DFT results

crystal  symmetry  functional  lowest zone-center optical phonon frequency (negative if imaginary) [1/cm]
SnPbLa2O6  R-3, rhombohedral  DFT-LDA  89.21